Calculated properties

| Compound | Case | Method | Remark | Result |
|---|---|---|---|---|
| freestanding ZrO2 membrane with (011) faces and 5 cation layers, derived from the monoclinic P21/c polymorph | bare | one-shot HSE06 on r2SCAN+rVV10 orbitals and geometries | this method missed its lab check; the k-mesh can miss a band edge | ionisation energy from the bulk band edge (face with the higher vacuum level) 7.45 eV; ionisation energy from the bulk band edge (face with the lower vacuum level) 7.06 eV |
| freestanding HfO2 membrane with (110) faces and 3 cation layers, derived from the monoclinic P21/c polymorph | bare | HSE06 on r2SCAN+rVV10 geometries | not checked against measurements; it may have no barrier to the lower form; only metastable; the k-mesh can miss a band edge | higher of the two faces' vacuum levels minus the valence band edge energy 6.20 eV; ionisation energy on the lower-vacuum-level side 6.07 eV; electron affinity E_ea of the termination with the higher vacuum energy 1.81 eV; EA (lower-vacuum-level face) 1.69 eV; theoretical electronic band gap (counting any surface states) 4.38 eV |
| slab model of the tetragonal Hf0.5Zr0.5O2 (001) surface (P42/nmc, free-standing, 6 cation layers) | indexed on a 3.6 × 3.6 × 5.2 Å cell, Hf and Zr in alternate planes, with 1 × (3 O replaced by 2 N) on each face per 26 Å² cell | one-shot HSE06 on r2SCAN+rVV10 orbitals and geometries | not checked against measurements; the film left that phase as it relaxed, and what it became depends on the search; the k-mesh can miss a band edge | two-surface average ionization energy (IE) 7.58 eV; electron affinity referenced to the mean vacuum level of the two surfaces 3.20 eV; theoretical electronic band gap (counting any surface states) 4.38 eV |